{"formula": "Tl3AsSeS2", "sg": "Cm", "xc": "PBEsol", "remark": "doubtful: the cell and its end members may not have kept one structure", "formation energy referenced to the R3m phases of Tl3AsSe3 and Tl3AsS3 [meV per atom]": -0.314}